Calculated properties

- the reaction Sc(cyclo[CCHCHCHCH])CpCl* → ScCpCl* + cyclo[CCHCHCHCH]* on Al/Sc-terminated Al3Sc(111): r2SCAN+rVV10//rev-vdW-DF2 (remark: this method puts whole depositions too far uphill) reaction energy E_rxn, non-interacting separate adsorbates 0.19 eV
- clean (0001) surface of ruthenium, tricarbonyl(trimethylenemethane)ruthenium adsorbed on a full inhibitor layer of 3-hexyne (bound by hexyne → C6H9* + ½ H2; 3.2 per nm²), 1.57 nm² of surface per supercell: rev-vdW-DF2//r2SCAN+rVV10 (remark: not checked against measurements) energy change on adsorption of the intact molecule (negative if bound) -0.34 eV